Calculated properties

1. clean Rh(111), surface Rh atom (bonded to 9 Rh, and to In of the adsorbate; level with the adsorbate-free surface's top heavy atom; one of 3 alike) beside reacted InCl3 (split into ClIn (on Rh) and 2 × Cl (on Rh)), surface concentration Γ = 1.01 nm⁻²: r2SCAN ΔSCF on r2SCAN+rVV10 geometries (remark: its lab check passed, but had no case like this; other products may be lower) binding energy E$_b$ of the rhodium 3d5/2 level with respect to the Fermi energy after calibration to one experimental line 306.83 eV, Rh 3d5/2 relative binding energy (substrate line set to zero) -0.39 eV, Rh 3d5/2 initial-state shift vs. the substrate line -0.49 eV, ΔBE_final(Rh 3d5/2) vs. substrate peak 0.10 eV